- marshite (CuI): r²SCAN electronic permittivity by r2SCAN 5.60; vs measured: electronic permittivity 5.5 (optical dielectric constant)